## orthorhombic Mo2SiC (Imm2)
HSE06 hybrid DFT results
remark: without LO-TO splitting
highest optical phonon frequency at Γ: 562 cm-1

## trigonal Ta2Nb2CN (P3m1), -1% biaxial strain in the (0001) plane
HSE06 hybrid DFT results
density of states N(E) averaged over approximately E_F ± 0.2 eV: 0.317 states/eV per atom
energy relative to the unstrained structure: 4.497 meV atom⁻¹
mean in-plane stress (negative in compression): -5.502 GPa

## trigonal SrMgO2 (P3_121)
evGW@r²SCAN results
calculated band gap E_g: 5.85 eV

## rhombohedral Ba2OsBiO6 (R-3), at 6 GPa
vdW-DF2 results
remark: not the ground state
largest atomic spin magnetic moment: 1.865 μ_B